Relaxed structures from a DFT study of an adlayer of MeCp on Ir(100)

They can include metastable forms and reference structures, such as a clean host or a free molecule. Learned potentials proposed many of the starting structures, and made any amorphous part.

A slab (C18H21Ir125), relaxed in rev-vdW-DF2 with the first 75 atoms held:
164
Lattice="13.643 0 0 0 13.643 0 0 0 27.5" pbc="T T F"
Ir 0 0 6
Ir 2.729 0 6
Ir 5.457 0 6
Ir 8.186 0 6
Ir 10.914 0 6
Ir 0 2.729 6
Ir 2.729 2.729 6
Ir 5.457 2.729 6
Ir 8.186 2.729 6
Ir 10.914 2.729 6
Ir 0 5.457 6
Ir 2.729 5.457 6
Ir 5.457 5.457 6
Ir 8.186 5.457 6
Ir 10.914 5.457 6
Ir 0 8.186 6
Ir 2.729 8.186 6
Ir 5.457 8.186 6
Ir 8.186 8.186 6
Ir 10.914 8.186 6
Ir 0 10.914 6
Ir 2.729 10.914 6
Ir 5.457 10.914 6
Ir 8.186 10.914 6
Ir 10.914 10.914 6
Ir 1.364 1.364 7.929
Ir 4.093 1.364 7.929
Ir 6.822 1.364 7.929
Ir 9.55 1.364 7.929
Ir 12.279 1.364 7.929
Ir 1.364 4.093 7.929
Ir 4.093 4.093 7.929
Ir 6.822 4.093 7.929
Ir 9.55 4.093 7.929
Ir 12.279 4.093 7.929
Ir 1.364 6.822 7.929
Ir 4.093 6.822 7.929
Ir 6.822 6.822 7.929
Ir 9.55 6.822 7.929
Ir 12.279 6.822 7.929
Ir 1.364 9.55 7.929
Ir 4.093 9.55 7.929
Ir 6.822 9.55 7.929
Ir 9.55 9.55 7.929
Ir 12.279 9.55 7.929
Ir 1.364 12.279 7.929
Ir 4.093 12.279 7.929
Ir 6.822 12.279 7.929
Ir 9.55 12.279 7.929
Ir 12.279 12.279 7.929
Ir 0 0 9.859
Ir 2.729 0 9.859
Ir 5.457 0 9.859
Ir 8.186 0 9.859
Ir 10.914 0 9.859
Ir 0 2.729 9.859
Ir 2.729 2.729 9.859
Ir 5.457 2.729 9.859
Ir 8.186 2.729 9.859
Ir 10.914 2.729 9.859
Ir 0 5.457 9.859
Ir 2.729 5.457 9.859
Ir 5.457 5.457 9.859
Ir 8.186 5.457 9.859
Ir 10.914 5.457 9.859
Ir 0 8.186 9.859
Ir 2.729 8.186 9.859
Ir 5.457 8.186 9.859
Ir 8.186 8.186 9.859
Ir 10.914 8.186 9.859
Ir 0 10.914 9.859
Ir 2.729 10.914 9.859
Ir 5.457 10.914 9.859
Ir 8.186 10.914 9.859
Ir 10.914 10.914 9.859
Ir 1.373 1.365 11.806
Ir 4.112 1.381 11.834
Ir 6.827 1.371 11.82
Ir 9.547 1.357 11.803
Ir 12.278 1.361 11.807
Ir 1.342 4.112 11.816
Ir 4.095 4.094 11.817
Ir 6.813 4.086 11.799
Ir 9.549 4.089 11.819
Ir 12.27 4.092 11.821
Ir 1.357 6.83 11.812
Ir 4.095 6.828 11.803
Ir 6.819 6.825 11.812
Ir 9.549 6.819 11.824
Ir 12.28 6.814 11.796
Ir 6.822 9.55 11.798
Ir 9.551 9.548 11.811
Ir 12.278 9.55 11.821
Ir 1.362 9.558 11.83
Ir 4.081 9.575 11.816
Ir 1.375 12.276 11.798
Ir 4.09 12.286 11.824
Ir 6.823 12.281 11.795
Ir 9.554 12.273 11.796
Ir 12.278 12.277 11.812
Ir 10.897 -0.001 13.627
Ir -0.001 2.714 13.624
Ir 10.927 2.697 13.625
Ir 2.698 2.753 13.621
Ir 2.737 5.463 13.616
Ir 2.75 8.166 13.621
Ir 5.453 8.21 13.624
Ir 8.171 8.203 13.63
Ir 5.489 10.917 13.623
Ir 8.189 10.913 13.624
Ir 10.896 10.928 13.628
Ir 5.485 13.621 13.627
Ir 8.192 13.62 13.626
Ir 2.725 0.027 13.674
Ir 5.424 2.696 13.748
Ir 8.204 2.736 13.667
Ir 8.152 5.446 13.662
Ir 5.466 5.477 13.665
Ir 10.907 5.463 13.664
Ir 10.928 8.173 13.673
Ir 13.631 8.176 13.661
Ir 2.757 10.884 13.739
Ir 13.63 10.943 13.661
Ir 0.014 13.634 13.664
Ir 0.038 5.436 13.758
C 7.535 4.848 15.632
C 11.565 7.56 15.637
C 0.638 13.049 15.637
C 7.773 3.362 15.671
C 6.041 5.075 15.699
C 11.276 6.085 15.674
C 13.066 7.706 15.67
C 0.438 11.557 15.666
C 2.126 13.312 15.707
C 6.448 2.718 15.776
C 5.426 3.724 15.764
C 12.568 5.392 15.783
C 0.005 6.341 15.826
C 1.782 10.945 15.766
C 2.774 11.98 15.761
H 6.323 1.715 16.184
H 4.426 3.582 16.179
H 12.651 4.373 16.162
H 2.083 6.747 16.234
H 1.944 9.955 16.195
H 3.785 11.858 16.152
H 0.007 0.005 16.308
H 8.597 2.98 16.285
H 8.135 5.466 16.316
H 10.432 5.729 16.275
H 10.987 8.203 16.315
H 13.478 8.499 16.309
H 13.268 11.164 16.288
H 2.139 1.712 16.414
H 6.005 7.109 16.44
H 3.699 0.867 16.6
H 1.582 5.073 16.595
C 1.261 6.124 16.623
H 4.453 6.253 16.6
C 2.608 0.744 16.657
C 5.544 6.134 16.661
H 2.338 0.477 17.696
H 5.809 5.85 17.697
H 1.078 6.411 17.676

A slab (C24H28Ir125), relaxed in rev-vdW-DF2 with the first 75 atoms held:
177
Lattice="13.643 0 0 0 13.643 0 0 0 27.5" pbc="T T F"
Ir 0 0 6
Ir 2.729 0 6
Ir 5.457 0 6
Ir 8.186 0 6
Ir 10.914 0 6
Ir 0 2.729 6
Ir 2.729 2.729 6
Ir 5.457 2.729 6
Ir 8.186 2.729 6
Ir 10.914 2.729 6
Ir 0 5.457 6
Ir 2.729 5.457 6
Ir 5.457 5.457 6
Ir 8.186 5.457 6
Ir 10.914 5.457 6
Ir 0 8.186 6
Ir 2.729 8.186 6
Ir 5.457 8.186 6
Ir 8.186 8.186 6
Ir 10.914 8.186 6
Ir 0 10.914 6
Ir 2.729 10.914 6
Ir 5.457 10.914 6
Ir 8.186 10.914 6
Ir 10.914 10.914 6
Ir 1.364 1.364 7.929
Ir 4.093 1.364 7.929
Ir 6.822 1.364 7.929
Ir 9.55 1.364 7.929
Ir 12.279 1.364 7.929
Ir 1.364 4.093 7.929
Ir 4.093 4.093 7.929
Ir 6.822 4.093 7.929
Ir 9.55 4.093 7.929
Ir 12.279 4.093 7.929
Ir 1.364 6.822 7.929
Ir 4.093 6.822 7.929
Ir 6.822 6.822 7.929
Ir 9.55 6.822 7.929
Ir 12.279 6.822 7.929
Ir 1.364 9.55 7.929
Ir 4.093 9.55 7.929
Ir 6.822 9.55 7.929
Ir 9.55 9.55 7.929
Ir 12.279 9.55 7.929
Ir 1.364 12.279 7.929
Ir 4.093 12.279 7.929
Ir 6.822 12.279 7.929
Ir 9.55 12.279 7.929
Ir 12.279 12.279 7.929
Ir 0 0 9.859
Ir 2.729 0 9.859
Ir 5.457 0 9.859
Ir 8.186 0 9.859
Ir 10.914 0 9.859
Ir 0 2.729 9.859
Ir 2.729 2.729 9.859
Ir 5.457 2.729 9.859
Ir 8.186 2.729 9.859
Ir 10.914 2.729 9.859
Ir 0 5.457 9.859
Ir 2.729 5.457 9.859
Ir 5.457 5.457 9.859
Ir 8.186 5.457 9.859
Ir 10.914 5.457 9.859
Ir 0 8.186 9.859
Ir 2.729 8.186 9.859
Ir 5.457 8.186 9.859
Ir 8.186 8.186 9.859
Ir 10.914 8.186 9.859
Ir 0 10.914 9.859
Ir 2.729 10.914 9.859
Ir 5.457 10.914 9.859
Ir 8.186 10.914 9.859
Ir 10.914 10.914 9.859
Ir 1.39 1.359 11.836
Ir 4.096 1.359 11.826
Ir 6.821 1.359 11.814
Ir 9.561 1.364 11.8
Ir 12.304 1.385 11.828
Ir 1.356 4.084 11.795
Ir 4.093 4.092 11.816
Ir 6.826 4.094 11.798
Ir 9.553 4.097 11.799
Ir 12.286 4.09 11.814
Ir 1.356 6.822 11.802
Ir 4.092 6.818 11.817
Ir 6.825 6.825 11.791
Ir 9.543 6.825 11.815
Ir 12.277 6.823 11.803
Ir 1.358 9.55 11.8
Ir 4.093 9.547 11.811
Ir 6.816 9.542 11.836
Ir 9.528 9.539 11.841
Ir 12.251 9.566 11.813
Ir 1.366 12.277 11.811
Ir 4.085 12.284 11.787
Ir 6.823 12.279 11.818
Ir 9.563 12.269 11.794
Ir 12.275 12.283 11.813
Ir 5.481 2.734 13.626
Ir 8.188 2.724 13.617
Ir 10.887 2.751 13.619
Ir 10.915 5.456 13.623
Ir 2.707 8.183 13.618
Ir 10.939 8.156 13.623
Ir 13.638 8.21 13.619
Ir 0.004 10.91 13.619
Ir 0 13.622 13.621
Ir 2.701 0.009 13.746
Ir 10.918 0.026 13.662
Ir 2.752 2.769 13.668
Ir 8.18 5.433 13.662
Ir 0.005 5.478 13.659
Ir 2.692 5.454 13.66
Ir 5.487 5.46 13.662
Ir 5.435 8.154 13.672
Ir 2.732 10.893 13.659
Ir 5.423 10.938 13.659
Ir 10.942 10.881 13.748
Ir 8.185 10.95 13.663
Ir 5.46 13.632 13.666
Ir 8.225 13.64 13.657
Ir 13.614 2.695 13.756
Ir 8.213 8.193 13.753
C 2.051 4.885 15.629
C 6.112 6.019 15.635
C 4.803 11.491 15.632
C 8.859 13.07 15.628
C 2.3 3.4 15.665
C 0.554 5.101 15.698
C 7.608 5.792 15.701
C 5.873 7.505 15.668
C 3.303 11.274 15.694
C 8.614 11.585 15.664
C 5.05 12.976 15.671
C 10.356 13.289 15.696
C 0.976 2.746 15.778
C 13.592 3.745 15.769
C 8.223 7.143 15.764
C 7.201 8.149 15.769
C 9.938 10.933 15.778
C 10.962 11.935 15.764
C 2.7 12.632 15.76
C 3.73 13.627 15.778
H 3.614 0.983 16.192
H 0.853 1.749 16.203
H 12.592 3.598 16.178
H 9.223 7.281 16.177
H 7.326 9.142 16.2
H 10.069 9.936 16.198
H 11.964 11.785 16.167
H 1.702 12.777 16.177
H 8.261 0.048 16.311
H 3.122 3.05 16.302
H 5.506 5.402 16.315
H 2.651 5.505 16.311
H 5.059 7.877 16.302
H 5.396 10.873 16.324
H 7.795 11.228 16.301
H 5.873 13.354 16.289
H 10.411 1.682 16.425
H 7.66 3.753 16.423
H 0.496 7.139 16.422
H 3.193 9.233 16.412
H 11.956 0.809 16.59
H 9.208 4.618 16.582
H 12.593 6.272 16.578
H 1.685 10.149 16.603
C 10.863 0.704 16.655
C 8.116 4.73 16.653
C 0.042 6.162 16.65
C 2.781 10.226 16.654
H 10.596 0.43 17.694
H 7.854 5.002 17.694
H 0.303 5.889 17.691
H 3.072 10.483 17.691

A slab (C24H28Ir125), relaxed in rev-vdW-DF2 with the first 75 atoms held:
177
Lattice="13.643 0 0 0 13.643 0 0 0 27.5" pbc="T T F"
Ir 0 0 6
Ir 2.729 0 6
Ir 5.457 0 6
Ir 8.186 0 6
Ir 10.914 0 6
Ir 0 2.729 6
Ir 2.729 2.729 6
Ir 5.457 2.729 6
Ir 8.186 2.729 6
Ir 10.914 2.729 6
Ir 0 5.457 6
Ir 2.729 5.457 6
Ir 5.457 5.457 6
Ir 8.186 5.457 6
Ir 10.914 5.457 6
Ir 0 8.186 6
Ir 2.729 8.186 6
Ir 5.457 8.186 6
Ir 8.186 8.186 6
Ir 10.914 8.186 6
Ir 0 10.914 6
Ir 2.729 10.914 6
Ir 5.457 10.914 6
Ir 8.186 10.914 6
Ir 10.914 10.914 6
Ir 1.364 1.364 7.929
Ir 4.093 1.364 7.929
Ir 6.822 1.364 7.929
Ir 9.55 1.364 7.929
Ir 12.279 1.364 7.929
Ir 1.364 4.093 7.929
Ir 4.093 4.093 7.929
Ir 6.822 4.093 7.929
Ir 9.55 4.093 7.929
Ir 12.279 4.093 7.929
Ir 1.364 6.822 7.929
Ir 4.093 6.822 7.929
Ir 6.822 6.822 7.929
Ir 9.55 6.822 7.929
Ir 12.279 6.822 7.929
Ir 1.364 9.55 7.929
Ir 4.093 9.55 7.929
Ir 6.822 9.55 7.929
Ir 9.55 9.55 7.929
Ir 12.279 9.55 7.929
Ir 1.364 12.279 7.929
Ir 4.093 12.279 7.929
Ir 6.822 12.279 7.929
Ir 9.55 12.279 7.929
Ir 12.279 12.279 7.929
Ir 0 0 9.859
Ir 2.729 0 9.859
Ir 5.457 0 9.859
Ir 8.186 0 9.859
Ir 10.914 0 9.859
Ir 0 2.729 9.859
Ir 2.729 2.729 9.859
Ir 5.457 2.729 9.859
Ir 8.186 2.729 9.859
Ir 10.914 2.729 9.859
Ir 0 5.457 9.859
Ir 2.729 5.457 9.859
Ir 5.457 5.457 9.859
Ir 8.186 5.457 9.859
Ir 10.914 5.457 9.859
Ir 0 8.186 9.859
Ir 2.729 8.186 9.859
Ir 5.457 8.186 9.859
Ir 8.186 8.186 9.859
Ir 10.914 8.186 9.859
Ir 0 10.914 9.859
Ir 2.729 10.914 9.859
Ir 5.457 10.914 9.859
Ir 8.186 10.914 9.859
Ir 10.914 10.914 9.859
Ir 1.39 1.359 11.835
Ir 4.096 1.362 11.822
Ir 6.824 1.361 11.813
Ir 9.563 1.362 11.8
Ir 12.305 1.386 11.828
Ir 1.357 4.083 11.796
Ir 4.109 4.111 11.829
Ir 6.828 4.096 11.812
Ir 9.549 4.093 11.8
Ir 12.284 4.092 11.815
Ir 1.358 6.823 11.803
Ir 4.096 6.821 11.829
Ir 6.812 6.812 11.792
Ir 9.546 6.826 11.801
Ir 12.279 6.825 11.801
Ir 4.092 9.547 11.812
Ir 6.819 9.547 11.826
Ir 1.357 9.553 11.797
Ir 9.546 9.555 11.828
Ir 12.256 9.565 11.813
Ir 1.368 12.278 11.812
Ir 4.087 12.282 11.79
Ir 6.825 12.28 11.816
Ir 9.563 12.273 11.794
Ir 12.276 12.284 11.813
Ir 5.48 2.72 13.624
Ir 8.192 2.72 13.624
Ir 10.886 2.749 13.619
Ir 10.911 5.461 13.615
Ir 2.701 8.186 13.621
Ir 10.928 8.155 13.623
Ir 13.638 8.21 13.62
Ir 0.006 10.911 13.619
Ir -0.001 13.622 13.622
Ir 2.704 0.013 13.745
Ir 10.916 0.023 13.666
Ir 2.75 2.769 13.668
Ir 5.446 5.425 13.745
Ir 2.682 5.456 13.665
Ir 8.209 5.463 13.664
Ir 13.642 5.478 13.655
Ir 5.467 8.185 13.67
Ir 8.176 8.152 13.664
Ir 2.733 10.89 13.664
Ir 5.428 10.937 13.656
Ir 8.187 10.939 13.66
Ir 10.944 10.879 13.742
Ir 5.458 13.635 13.663
Ir 8.223 13.635 13.66
Ir 13.611 2.693 13.756
C 2.03 4.876 15.628
C 7.606 7.542 15.636
C 4.814 11.497 15.63
C 8.847 13.049 15.633
C 2.284 3.391 15.665
C 0.532 5.088 15.693
C 7.842 6.047 15.7
C 6.117 7.77 15.669
C 3.321 11.248 15.697
C 8.605 11.562 15.667
C 5.031 12.988 15.665
C 10.344 13.271 15.698
C 0.961 2.734 15.778
C 13.574 3.73 15.766
C 6.494 5.424 15.76
C 5.483 6.44 15.771
C 9.929 10.914 15.773
C 10.953 11.917 15.761
C 2.689 12.59 15.761
C 3.695 13.611 15.774
H 3.557 0.958 16.205
H 0.84 1.736 16.203
H 12.574 3.581 16.176
H 6.358 4.421 16.166
H 4.488 6.308 16.194
H 10.062 9.912 16.181
H 11.954 11.766 16.168
H 1.683 12.716 16.162
H 8.248 0.025 16.317
H 3.104 3.044 16.306
H 2.61 5.49 16.333
H 8.213 8.148 16.326
H 5.734 8.582 16.299
H 5.425 10.897 16.322
H 7.785 11.184 16.29
H 5.841 13.38 16.291
H 10.401 1.661 16.433
H 9.877 6.013 16.428
H 0.478 7.123 16.428
H 3.265 9.202 16.402
H 11.944 0.785 16.597
H 9.026 4.457 16.586
C 0.021 6.145 16.649
H 12.573 6.26 16.574
H 1.732 10.077 16.598
C 10.851 0.682 16.66
C 8.904 5.548 16.656
C 2.826 10.181 16.65
H 10.581 0.406 17.698
H 8.628 5.809 17.695
H 0.276 5.865 17.689
H 3.11 10.439 17.689

A slab (C24H28Ir125), relaxed in rev-vdW-DF2 with the first 75 atoms held:
177
Lattice="13.643 0 0 0 13.643 0 0 0 27.5" pbc="T T F"
Ir 0 0 6
Ir 2.729 0 6
Ir 5.457 0 6
Ir 8.186 0 6
Ir 10.914 0 6
Ir 0 2.729 6
Ir 2.729 2.729 6
Ir 5.457 2.729 6
Ir 8.186 2.729 6
Ir 10.914 2.729 6
Ir 0 5.457 6
Ir 2.729 5.457 6
Ir 5.457 5.457 6
Ir 8.186 5.457 6
Ir 10.914 5.457 6
Ir 0 8.186 6
Ir 2.729 8.186 6
Ir 5.457 8.186 6
Ir 8.186 8.186 6
Ir 10.914 8.186 6
Ir 0 10.914 6
Ir 2.729 10.914 6
Ir 5.457 10.914 6
Ir 8.186 10.914 6
Ir 10.914 10.914 6
Ir 1.364 1.364 7.929
Ir 4.093 1.364 7.929
Ir 6.822 1.364 7.929
Ir 9.55 1.364 7.929
Ir 12.279 1.364 7.929
Ir 1.364 4.093 7.929
Ir 4.093 4.093 7.929
Ir 6.822 4.093 7.929
Ir 9.55 4.093 7.929
Ir 12.279 4.093 7.929
Ir 1.364 6.822 7.929
Ir 4.093 6.822 7.929
Ir 6.822 6.822 7.929
Ir 9.55 6.822 7.929
Ir 12.279 6.822 7.929
Ir 1.364 9.55 7.929
Ir 4.093 9.55 7.929
Ir 6.822 9.55 7.929
Ir 9.55 9.55 7.929
Ir 12.279 9.55 7.929
Ir 1.364 12.279 7.929
Ir 4.093 12.279 7.929
Ir 6.822 12.279 7.929
Ir 9.55 12.279 7.929
Ir 12.279 12.279 7.929
Ir 0 0 9.859
Ir 2.729 0 9.859
Ir 5.457 0 9.859
Ir 8.186 0 9.859
Ir 10.914 0 9.859
Ir 0 2.729 9.859
Ir 2.729 2.729 9.859
Ir 5.457 2.729 9.859
Ir 8.186 2.729 9.859
Ir 10.914 2.729 9.859
Ir 0 5.457 9.859
Ir 2.729 5.457 9.859
Ir 5.457 5.457 9.859
Ir 8.186 5.457 9.859
Ir 10.914 5.457 9.859
Ir 0 8.186 9.859
Ir 2.729 8.186 9.859
Ir 5.457 8.186 9.859
Ir 8.186 8.186 9.859
Ir 10.914 8.186 9.859
Ir 0 10.914 9.859
Ir 2.729 10.914 9.859
Ir 5.457 10.914 9.859
Ir 8.186 10.914 9.859
Ir 10.914 10.914 9.859
Ir 1.371 1.368 11.804
Ir 4.106 1.39 11.822
Ir 6.825 1.376 11.821
Ir 9.545 1.359 11.807
Ir 12.279 1.358 11.816
Ir 1.341 4.114 11.815
Ir 4.095 4.096 11.816
Ir 6.81 4.089 11.795
Ir 9.55 4.09 11.814
Ir 12.274 4.09 11.816
Ir 1.358 6.829 11.813
Ir 4.094 6.827 11.8
Ir 6.816 6.828 11.807
Ir 9.55 6.817 11.817
Ir 12.287 6.808 11.788
Ir 9.558 9.547 11.823
Ir 12.28 9.546 11.823
Ir 1.364 9.555 11.825
Ir 4.083 9.571 11.806
Ir 6.842 9.568 11.817
Ir 1.377 12.277 11.793
Ir 4.089 12.289 11.812
Ir 6.827 12.281 11.81
Ir 9.543 12.267 11.79
Ir 12.279 12.278 11.817
Ir 10.926 2.713 13.626
Ir 13.64 2.714 13.625
Ir 2.698 2.754 13.619
Ir 2.737 5.463 13.615
Ir 2.754 8.167 13.618
Ir 5.454 8.211 13.62
Ir 8.171 8.173 13.627
Ir 5.456 10.915 13.611
Ir 5.459 13.631 13.618
Ir 2.727 0.031 13.67
Ir 8.203 2.755 13.662
Ir 8.151 5.447 13.662
Ir 5.464 5.481 13.664
Ir 10.91 5.461 13.655
Ir 10.932 8.147 13.67
Ir 13.632 8.176 13.662
Ir 0.009 10.941 13.655
Ir 2.759 10.88 13.74
Ir 10.914 10.934 13.655
Ir 0.035 13.632 13.666
Ir 8.194 13.637 13.657
Ir 10.878 13.629 13.668
Ir 5.421 2.695 13.753
Ir 0.04 5.431 13.765
Ir 8.147 10.882 13.77
C 7.528 4.845 15.629
C 11.563 7.536 15.632
C 0.663 13.026 15.633
C 10.243 13.003 15.631
C 7.756 3.356 15.665
C 6.035 5.083 15.698
C 11.304 6.053 15.668
C 13.062 7.713 15.67
C 0.474 11.529 15.659
C 10.496 11.517 15.66
C 8.745 13.185 15.672
C 2.15 13.298 15.704
C 6.422 2.722 15.774
C 5.41 3.737 15.767
C 12.614 5.389 15.79
C 0.027 6.362 15.835
C 1.823 10.926 15.767
C 9.18 10.858 15.783
C 8.132 11.838 15.837
C 2.805 11.969 15.762
H 6.285 1.725 16.193
H 4.408 3.603 16.178
H 12.716 4.375 16.179
H 2.102 6.808 16.221
H 1.988 9.94 16.203
H 9.072 9.851 16.19
H 3.816 11.852 16.152
H 6.077 12.332 16.233
H 8.355 0.35 16.306
H 8.574 2.978 16.292
H 8.132 5.455 16.318
H 10.47 5.683 16.276
H 10.977 8.155 16.328
H 13.456 8.517 16.308
H 11.313 11.148 16.29
H 13.327 11.128 16.306
H 0.036 13.616 16.318
H 10.833 13.625 16.319
H 2.144 1.694 16.422
H 6.015 7.118 16.433
H 3.715 0.869 16.595
H 1.634 5.128 16.597
C 1.294 6.173 16.621
H 4.458 6.275 16.601
H 6.492 10.629 16.574
C 6.863 11.662 16.62
C 2.625 0.731 16.658
C 5.548 6.147 16.66
H 2.364 0.455 17.697
H 5.814 5.863 17.696
H 1.114 6.463 17.674
H 7.051 11.926 17.678

A slab (C24H28Ir125), relaxed in rev-vdW-DF2 with the first 75 atoms held:
177
Lattice="13.643 0 0 0 13.643 0 0 0 27.5" pbc="T T F"
Ir 0 0 6
Ir 2.729 0 6
Ir 5.457 0 6
Ir 8.186 0 6
Ir 10.914 0 6
Ir 0 2.729 6
Ir 2.729 2.729 6
Ir 5.457 2.729 6
Ir 8.186 2.729 6
Ir 10.914 2.729 6
Ir 0 5.457 6
Ir 2.729 5.457 6
Ir 5.457 5.457 6
Ir 8.186 5.457 6
Ir 10.914 5.457 6
Ir 0 8.186 6
Ir 2.729 8.186 6
Ir 5.457 8.186 6
Ir 8.186 8.186 6
Ir 10.914 8.186 6
Ir 0 10.914 6
Ir 2.729 10.914 6
Ir 5.457 10.914 6
Ir 8.186 10.914 6
Ir 10.914 10.914 6
Ir 1.364 1.364 7.929
Ir 4.093 1.364 7.929
Ir 6.822 1.364 7.929
Ir 9.55 1.364 7.929
Ir 12.279 1.364 7.929
Ir 1.364 4.093 7.929
Ir 4.093 4.093 7.929
Ir 6.822 4.093 7.929
Ir 9.55 4.093 7.929
Ir 12.279 4.093 7.929
Ir 1.364 6.822 7.929
Ir 4.093 6.822 7.929
Ir 6.822 6.822 7.929
Ir 9.55 6.822 7.929
Ir 12.279 6.822 7.929
Ir 1.364 9.55 7.929
Ir 4.093 9.55 7.929
Ir 6.822 9.55 7.929
Ir 9.55 9.55 7.929
Ir 12.279 9.55 7.929
Ir 1.364 12.279 7.929
Ir 4.093 12.279 7.929
Ir 6.822 12.279 7.929
Ir 9.55 12.279 7.929
Ir 12.279 12.279 7.929
Ir 0 0 9.859
Ir 2.729 0 9.859
Ir 5.457 0 9.859
Ir 8.186 0 9.859
Ir 10.914 0 9.859
Ir 0 2.729 9.859
Ir 2.729 2.729 9.859
Ir 5.457 2.729 9.859
Ir 8.186 2.729 9.859
Ir 10.914 2.729 9.859
Ir 0 5.457 9.859
Ir 2.729 5.457 9.859
Ir 5.457 5.457 9.859
Ir 8.186 5.457 9.859
Ir 10.914 5.457 9.859
Ir 0 8.186 9.859
Ir 2.729 8.186 9.859
Ir 5.457 8.186 9.859
Ir 8.186 8.186 9.859
Ir 10.914 8.186 9.859
Ir 0 10.914 9.859
Ir 2.729 10.914 9.859
Ir 5.457 10.914 9.859
Ir 8.186 10.914 9.859
Ir 10.914 10.914 9.859
Ir 1.37 1.362 11.812
Ir 4.112 1.383 11.814
Ir 6.828 1.374 11.82
Ir 9.552 1.365 11.823
Ir 12.282 1.357 11.828
Ir 1.358 4.093 11.81
Ir 4.097 4.097 11.812
Ir 6.811 4.091 11.794
Ir 9.552 4.094 11.816
Ir 12.288 4.099 11.795
Ir 1.343 6.81 11.816
Ir 4.091 6.829 11.803
Ir 6.815 6.831 11.807
Ir 9.548 6.821 11.816
Ir 12.273 6.817 11.81
Ir 1.364 9.548 11.817
Ir 9.549 9.55 11.81
Ir 12.279 9.546 11.813
Ir 4.077 9.563 11.814
Ir 6.836 9.567 11.819
Ir 1.377 12.273 11.793
Ir 4.09 12.285 11.809
Ir 6.827 12.282 11.81
Ir 9.543 12.269 11.79
Ir 12.28 12.275 11.817
Ir 2.723 2.742 13.614
Ir 2.737 5.463 13.614
Ir 2.725 8.156 13.623
Ir 5.452 8.207 13.623
Ir 8.186 8.176 13.626
Ir 10.913 8.187 13.626
Ir 13.637 8.19 13.626
Ir 5.454 10.914 13.61
Ir 5.459 13.628 13.618
Ir 2.729 0.023 13.669
Ir 13.639 2.733 13.662
Ir 8.188 2.757 13.657
Ir 10.95 2.752 13.666
Ir 5.462 5.481 13.662
Ir 8.148 5.451 13.661
Ir 10.909 5.453 13.659
Ir 0.007 10.92 13.656
Ir 2.761 10.875 13.739
Ir 10.909 10.916 13.652
Ir 0.037 13.612 13.666
Ir 8.197 13.639 13.661
Ir 10.882 13.611 13.67
Ir 5.424 2.693 13.751
Ir 0.04 5.483 13.76
Ir 8.143 10.883 13.768
C 11.572 3.357 15.632
C 7.519 4.853 15.629
C 0.673 13.014 15.631
C 10.254 12.981 15.629
C 13.075 3.216 15.668
C 7.76 3.365 15.664
C 11.276 4.832 15.673
C 6.023 5.077 15.695
C 0.46 11.522 15.662
C 10.476 11.489 15.661
C 8.76 13.193 15.675
C 2.167 13.263 15.7
C 6.433 2.72 15.778
C 5.412 3.724 15.766
C 0.008 4.585 15.825
C 12.567 5.527 15.785
C 1.796 10.898 15.771
C 9.147 10.858 15.79
C 2.798 11.92 15.759
C 8.122 11.859 15.843
H 6.303 1.72 16.192
H 4.415 3.579 16.185
H 2.096 4.219 16.21
H 12.646 6.549 16.159
H 1.94 9.9 16.187
H 9.025 9.854 16.198
H 3.803 11.786 16.159
H 6.072 12.392 16.222
H 8.386 0.367 16.307
H 13.486 2.427 16.313
H 11.005 2.716 16.323
H 8.58 2.991 16.289
H 10.431 5.189 16.272
H 8.117 5.47 16.316
H 11.285 11.1 16.288
H 13.303 11.127 16.298
H 0.058 13.61 16.324
H 10.858 13.584 16.323
H 2.213 1.654 16.439
H 5.988 7.109 16.439
H 3.754 0.782 16.615
C 1.263 4.813 16.62
H 1.561 5.87 16.611
H 4.431 6.262 16.583
H 6.454 10.681 16.566
C 6.843 11.708 16.614
C 2.66 0.674 16.669
C 5.521 6.136 16.656
H 2.384 0.397 17.705
H 1.096 4.498 17.668
H 5.776 5.85 17.695
H 7.029 11.968 17.674
